Simulation summary

## (11-20) CdMg2S4Zn surface (space group R-3m), 5.5 Å thick layer
SevenNet-0 (machine-learned potential) results
surface energy: 0.79 J/m2

## Al2NP (space group R3m), (11-20) surface, 3.4 Å film
PET-OMat-S+D3(BJ) (machine-learned potential) results
surface energy: 0.71 J/m2

## (11-20) ordered In0.5Al0.5N surface (space group P3m1), 10.0 Å thick layer
LDA results
remark: doubtful: it includes the strain energy of another functional's geometry
surface energy: 1.66 J/m2

## (0 1 0) AuCuTe surface (space group Cmcm), 8.9 Å thick layer
LDA results
remark: doubtful: it includes the strain energy of another functional's geometry
surface energy: 0.51 J/m2

## W3Ge2Si4 (space group C2/m), (010) surface, 9.2 Å film
RPBE results
remark: doubtful: it includes the strain energy of another functional's geometry
surface energy: 1.86 J/m2

## GaAs (space group R-3m), (0001) surface, 20.0 Å film
r²SCAN results
surface energy: 1.40 J/m2
lab value: GaAs (F-43m): surface energy = 0.76 J/m² (single crystal, (110) face, double cantilever beam)

## (1 1 1) NaTh3 surface (space group Pm-3m), 8.6 Å thick layer
GGA-PBEsol results
surface energy: 0.99 J/m2

## beta-Ga2O3 (space group C2/m), (100) surface, 11.9 Å film
GGA-PBEsol results
surface energy: 0.59 J/m2

## (1 0 0) C38-type AlGeMn surface, 7.7 Å thick layer
optB86b-vdW results
remark: doubtful: it includes the strain energy of another functional's geometry
surface energy: 1.67 J/m2

## WGeSi (space group C2/m), (001) surface, 18.3 Å film
GGA-PBE results
surface energy: 1.26 J/m2

## (11-20) Bi2LuPt2Sc surface (space group R3m), 4.7 Å thick layer
PET-OMAD-S (machine-learned potential) results
surface energy: 1.05 J/m2

## (1 1 0) PbSc2Zn surface (space group P4/mmm), 9.8 Å thick layer
LDA results
remark: doubtful: it includes the strain energy of another functional's geometry
surface energy: 1.21 J/m2